Computed values

crystal & case & method & minimum bond length from adsorbed-species nitrogen to surface ruthenium [Å] & d_N–O of the adsorbed species [Å] \\
\hline
NO* on p-cymene-precovered Ru(0001) (0.6 cymene/nm²) & 1.59 nm² cell, cymene: p-cymene & rev-vdW-DF2 & 2.03 & 1.24 \\